{"compound": "theta-Al₂O₃", "space_group": "C2/m, No. 12", "system": "Moᵢ center, in the energetically most favorable arrangement on its migration route", "method": "hybrid DFT (HSE06)", "remark": "a rival form or path lies close; not checked against measurements", "relaxation volume for q = +2, E_F at the VBM [Å^3]": 15.2, "charge-state +2 relaxation volume, Fermi level pinned to the conduction band edge [Å^3]": 29.8}
{"compound": "bixbyite In₂O₃", "system": "Te_O center, ground-state structure at each charge state q", "method": "DFT (r2SCAN)", "remark": "not checked against measurements", "relaxation volume for q = +2, E_F at the VBM [Å^3]": 24.1, "charge-state +2 relaxation volume, Fermi level pinned to the conduction band edge [Å^3]": 34.9, "min. slope of formation energy vs. (001) biaxial tensile strain across orientational variants of the defect, q = +2, E_F = VBM [meV/%]": -331, "upper bound over defect orientations of the formation energy change per unit tensile biaxial strain in the (001) plane, charge +2, Fermi level at VBM [meV/%]": -126, "strain derivative of the defect formation energy for uniaxial stress along [110] (tensile strain positive), charge state +2, E_F at the VBM, minimum over defect orientations [meV/%]": -149, "max. dE_f/dε over orientations (uniaxial stress ∥ [110], tensile ε > 0, q = +2, E_F = E_VBM) [meV/%]": -19}
{"compound": "4H-SiC", "system": "F_C-Ga_Si pair, ground-state structure at each charge state q", "method": "hybrid DFT (HSE06)", "remark": "not checked against measurements", "relaxation volume for q = +2, E_F at the VBM [Å^3]": 7.3, "charge-state +2 relaxation volume, Fermi level pinned to the conduction band edge [Å^3]": 8.0, "strain derivative of the defect formation energy, dE_f/dε, for biaxial tension in the (001) plane, q = +2, E_F at the VBM [meV/%]": -233, "strain derivative of the defect formation energy for uniaxial stress along [100] (tensile strain positive), charge state +2, E_F at the VBM, minimum over defect orientations [meV/%]": -93, "max. dE_f/dε over orientations (uniaxial stress ∥ [100], tensile ε > 0, q = +2, E_F = E_VBM) [meV/%]": -90}
{"compound": "wurtzite GaN", "space_group": "P63mc", "system": "Ca on Ga's site next to P on N's site, in its lowest form at each charge", "method": "hybrid DFT (HSE06)", "remark": "not checked against measurements", "relaxation volume for q = +1, E_F at the VBM [Å^3]": 24.2, "charge-state +1 relaxation volume, Fermi level pinned to the conduction band edge [Å^3]": 30.3, "strain derivative of the defect formation energy, dE_f/dε, for biaxial tension in the (001) plane, q = +1, E_F at the VBM [meV/%]": -437, "strain derivative of the defect formation energy for uniaxial stress along [100] (tensile strain positive), charge state +1, E_F at the VBM, minimum over defect orientations [meV/%]": -241, "max. dE_f/dε over orientations (uniaxial stress ∥ [100], tensile ε > 0, q = +1, E_F = E_VBM) [meV/%]": -29}
{"compound": "zircon-type HfSiO₄", "system": "F_O-Ti_Hf pair, ground-state structure at each charge state q", "method": "DFT (r2SCAN)", "remark": "not checked against measurements", "defect relaxation volume for q = 0 [Å^3]": -0.8}
{"compound": "cubic BAs", "space_group": "F4̄3m, No. 216", "system": "Beᵢ center, in the energetically most favorable arrangement on its migration route", "method": "hybrid DFT (HSE06)", "remark": "not checked against measurements", "relaxation volume for q = +2, E_F at the VBM [Å^3]": 6.8, "charge-state +2 relaxation volume, Fermi level pinned to the conduction band edge [Å^3]": 4.6}
{"compound": "rutile GeO₂", "system": "Au_Ge center, ground-state structure at each charge state q", "method": "DFT (r2SCAN)", "remark": "not checked against measurements", "relaxation volume for q = +1, E_F at the VBM [Å^3]": 6.1, "charge-state +1 relaxation volume, Fermi level pinned to the conduction band edge [Å^3]": 14.3, "strain derivative of the defect formation energy, dE_f/dε, for biaxial tension in the (001) plane, q = +1, E_F at the VBM [meV/%]": -69, "strain derivative of the defect formation energy under uniaxial tension along [100], charge state +1, Fermi level at the VBM [meV/%]": -18}